Computed values

According to r2SCAN + SOC, BaSrMo2O8 (space group I-4m2) has a spin-splitting energy ΔE (VB) of 0.00 meV and a spin-orbit-induced spin splitting in the conduction band of 0.00 meV.
According to r2SCAN+U, manganese chromium titanium oxide (MnCrTiO6) (space group P42nm) has a hole effective density of states (Nv) at 300 K of 1.7e+20 cm⁻³, an energy separation to the next valence band of the same spin of 0.00 eV and an energy separation between the spin-up and spin-down valence-band maxima of 0.29 eV.
According to r2SCAN meta-GGA, francium manganese hydride (Fr2MnH5) (space group I4mm) has a mean local plus induced spin moment per Mn atom of 4 μB.
At the r2SCAN+rVV10 level, C7H6FNS (space group P-1) shows a C 2p PDOS per atom integrated over occupied states of 2.7, a barycentre of the filled part of the C 2p band referenced to the valence band edge E_v of -5.69 eV, a H 1s PDOS per atom integrated over occupied states of 0.6, a barycentre of the filled part of the H 1s band referenced to the valence band edge E_v of -7.10 eV, a N 2p PDOS per atom integrated over occupied states of 3.9 and a barycentre of the filled part of the N 2p band referenced to the valence band edge E_v of -6.46 eV.